Computed values

At the r²SCAN level, skutterudite Ru4LaSb12 shows a total magnetic moment per atom of 0.00 μB/atom.
At the r²SCAN level, Cu4Au2O7 (C2) shows a total magnetic moment per atom of 0.00 μB/atom.
At the r²SCAN level, Al9Ni2Nb2Hf6 (P-6m2, No. 187) shows a total magnetic moment per atom of 0.12 μB/atom.
According to r2SCAN+rVV10, AlAcF6 (R-3m, No. 166) has a total magnetic moment per atom of 0.00 μB/atom.
According to rev-vdW-DF2, PbSb2Te4 (R-3m, No. 166) has a total magnetic moment per atom of 0.00 μB/atom.
At the r²SCAN level, ULaO4 (I41/amd, No. 141) shows a total magnetic moment per atom of 0.17 μB/atom.
At the r²SCAN level, TaHf2BiO8 (P1, No. 1) shows a total magnetic moment per atom of 0.00 μB/atom.
At the r²SCAN level, BiRbO3 (P3, No. 143) shows a total magnetic moment per atom of 0.00 μB/atom.
According to HSE06, γ-CuCl has a total magnetic moment per atom of 0.00 μB/atom.
According to r²SCAN, Sr2MgPoO6 (R-3) has a total magnetic moment per atom of 0.00 μB/atom.
At the r²SCAN level, Al4Be4Fe4Zr (I4/mmm, No. 139) shows a total magnetic moment per atom of 0.60 μB/atom.
According to PBE, BaHfB2O6 (R-3m, No. 166) has a total magnetic moment per atom of 0.00 μB/atom.
At the PBE level, Be2Sr2LiN3 (C2/c, No. 15) shows a total magnetic moment per atom of 0.00 μB/atom.
According to r2SCAN+rVV10, ReAg2ICl5 (Imma, No. 74) has a total magnetic moment per atom of 0.00 μB/atom.
At the rev-vdW-DF2 level, AgKSe (P4/nmm, No. 129) shows a total magnetic moment per atom of 0.00 μB/atom.
At the r²SCAN level, TlZnBa (P63/mmc, No. 194) shows a total magnetic moment per atom of 0.20 μB/atom.
At the r²SCAN level, Li3P7 (P63) shows a total magnetic moment per atom of 0.00 μB/atom.
According to r²SCAN, OsBe4B (R3m) has a total magnetic moment per atom of 0.00 μB/atom.
At the r2SCAN+rVV10 level, AuRbS (P-6m2, No. 187) shows a total magnetic moment per atom of 0.00 μB/atom.
According to r2SCAN+U, PbSb2O6-type CaSb2O6 has a total magnetic moment per atom of 0.00 μB/atom.
At the r2SCAN+U+rVV10 level, CrNaRb2F5 (P4/mmm, No. 123) shows a total magnetic moment per atom of 0.00 μB/atom.
At the r2SCAN+U level, UPaBaO6 (P212121, No. 19) shows a total magnetic moment per atom of 0.00 μB/atom.
According to r2SCAN+rVV10, Al2AgRbS4 (I-4, No. 82) has a total magnetic moment per atom of 0.00 μB/atom.
According to r²SCAN, GaNa5O4 (Pmmn, No. 59) has a total magnetic moment per atom of 0.00 μB/atom.
At the r²SCAN level, MoCuO4 (I41/a, No. 88) shows a total magnetic moment per atom of 0.00 μB/atom.
At the r²SCAN level, Pd2InTe3 (R-3m) shows a total magnetic moment per atom of 0.00 μB/atom.
At the r²SCAN level, Y12Ni4Cu3 (Immm) shows a total magnetic moment per atom of 0.00 μB/atom.
At the r²SCAN level, Ti4ScS4 (Cm, No. 8) (remark: the magnetic order is undecided) shows a total magnetic moment per atom of 0.11 μB/atom.
According to r2SCAN+U+rVV10, VCoI5 (P-1, No. 2) has a total magnetic moment per atom of 0.00 μB/atom.
At the r2SCAN+rVV10 level, PtTl2S2 (Cmc21, No. 36) shows a total magnetic moment per atom of 0.00 μB/atom.
At the r2SCAN+rVV10 level, InAgRb2Br6 (R-3, No. 148) shows a total magnetic moment per atom of 0.00 μB/atom.
At the PBE level, MnRbSe2 (I-4m2, No. 119) shows a total magnetic moment per atom of 1.00 μB/atom.